Calculated properties

| crystal | symmetry | method | Sc magnetic moment [Bohr magnetons] |
|---|---|---|---|
| intermetallic La5ScZn4 | P4/mmm, No. 123 | DFT (r2SCAN) | 0.31 |